Calculated properties

When β-quartz SiO2 is calculated with DFT-PBE, the ε∞ (isotropic average) is 2.358. Measurements on SiO2 (amorphous) find an electronic permittivity of 2.15 (high-frequency dielectric constant).

When tetragonal BaTiO3 (space group #99) (+1% [001] uniaxial strain) is calculated with PET-OMAD-S (machine-learned potential), the strain-induced change in total energy is 0.343 meV per atom and the uniaxial stress σ (positive in tension) is 0.828 GPa.

When Sc2GaN3 (space group #164) (using the Sc2AlN3 cell parameters) is calculated with DFT-PBE, the elastic Debye temperature θD is 739.4 K.

When CdGeO2Br2 (space group #25) is calculated with optB88-vdW (remark: doubtful), the density of states N(E) averaged over approximately EF ± 0.2 eV is 0.056 states/eV per atom.